First-principles data

## hexagonal intermetallic Th7Ru3 (P6_3mc, hexagonal)
r2SCAN meta-GGA results
mean atomic volume: 27.1 Å³/atom

## orthorhombic ReCoP (rhenium cobalt phosphide) (Pnma, orthorhombic)
r2SCAN meta-GGA results
formation enthalpy: -0.30 eV/atom

## monoclinic I1 S1 Tl3 (C2/m, monoclinic)
rev-vdW-DF2 results
net magnetic moment μ: 0.00 μB per atom

## Cu2OCl2 (Fddd)
r2SCAN+rVV10 results
theoretical lowest direct bandgap: 1.13 eV

## tetragonal F2 Mn1 O1 (P4/mbm, tetragonal)
r2SCAN+U results
maximum magnetic moment on an individual atom: 2.87 Bohr magnetons
μ_0M_s: 0.68 T
unsigned degree of spin polarisation at EF: 100 %
energy of the lowest non-ferromagnetic order relative to the ferromagnetic state: 110.4 meV per magnetic atom

## monoclinic I2 O6 Pb1 (C2/c, monoclinic)
DFT (PBE) results
calculated density: 5.71 g cm⁻³
cohesive energy of the solid: 3.24 eV/atom
expt.: I2 O6 Pb1 (orthorhombic, Pbcn): density 6.5 g/cm³ (298 K)

## PbBiTe2Br (R-3m)
HSE06 hybrid DFT results
theoretical lowest direct bandgap: 1.59 eV

## orthorhombic Be4CrF11 (beryllium chromium fluoride) (Pmna, orthorhombic)
r2SCAN+U+rVV10 results
theoretical energy gap: 3.96 eV

## cubic Cs2HgCdCl6 (cesium mercury cadmium chloride) (Fm-3m, cubic)
r2SCAN+rVV10 results
mean atomic volume: 29.0 Å³/atom

## triclinic Li3MnTaO5 (lithium manganese tantalum oxide) (P-1, triclinic)
r2SCAN+U results
maximum magnetic moment on an individual atom: 4.17 Bohr magnetons
μ_0M_s: 0.00 T
energy of the lowest non-ferromagnetic order relative to the ferromagnetic state: -18.6 meV per magnetic atom

## rhombohedral Cd1 H3 I2 N1 (R3m, rhombohedral)
optB86b-vdW results
net magnetic moment μ: 0.00 μB per atom

## hexagonal Ti2CdN (titanium cadmium nitride) (P6_3/mmc, hexagonal)
r2SCAN meta-GGA results
net magnetic moment μ: 0.00 μB per atom

## orthorhombic Li3ZnAlS4 (lithium zinc aluminum sulfide) (C222_1, orthorhombic)
r2SCANh results
theoretical energy gap: 4.45 eV

## orthorhombic Na2CaCl4 (sodium calcium chloride) (Imma, orthorhombic)
r2SCAN meta-GGA results
bulk modulus: 23 GPa

## kieserite (MgSO4·H2O)
r2SCAN+rVV10 results
theoretical energy gap: 6.47 eV

## orthorhombic Sn3Se4 (tin selenide) (Pbam, orthorhombic)
DFT (PBE) results
mean atomic volume: 30.2 Å³/atom

## Zr5Pt3 (P63/mcm)
r2SCAN meta-GGA results
formation enthalpy: -0.90 eV/atom

## TiW4C5 (R-3m)
DFT (PBE) results
net magnetic moment μ: 0.00 μB per atom

## tetragonal Cs2KTl2F5 (cesium potassium thallium fluoride) (P4_2/m, tetragonal)
r2SCAN meta-GGA results
mean atomic volume: 23.3 Å³/atom

## tetragonal BaMg2As2 (barium magnesium arsenide) (I4/mmm, tetragonal)
r2SCAN+rVV10 results
formation enthalpy: -1.12 eV/atom

## rhombohedral KRhTe2 (potassium rhodium telluride) (R3m, rhombohedral)
r2SCAN meta-GGA results
calculated density: 5.83 g cm⁻³

## orthorhombic AgPb2YSe4 (silver lead yttrium selenide) (Cmmm, orthorhombic)
r2SCAN+rVV10 results
mean atomic volume: 26.6 Å³/atom

## RaZnSbAs (P4/nmm)
r2SCAN meta-GGA results
net magnetic moment μ: 0.00 μB per atom

## KIF6 (R-3)
r2SCAN meta-GGA results
net magnetic moment μ: 0.00 μB per atom